oxygen interstitial close to the amorphous ZrO2/amorphous Al2O3 interface, 4.3 Å into the amorphous ZrO2 from interface 1, bonded to 1 O + 2 Zr at charge +2, bonded to 3 Zr at charge -2
functional: HISS
remark: one site in one model; shallow levels aren't counted; includes a wider rearrangement of the stack; the defect moves or rebonds away from this site; its depth differs with its charge
thermodynamically stable charge state with E_F at the valence band maximum of amorphous ZrO2: 2 e
q(E_F = E_CBM), a-ZrO2: -2 e

oxygen vacancy near the a-ZrO2/a-SiO2 interface, 5.7 Å into the amorphous ZrO2 from interface 2, at a site bonded to 3 Zr
functional: r2SCAN
remark: one site in one model; shallow levels aren't counted; a lower structure may be missing
thermodynamically stable charge state with E_F at the valence band maximum of amorphous ZrO2: 2 e
q(E_F = E_CBM), a-ZrO2: -2 e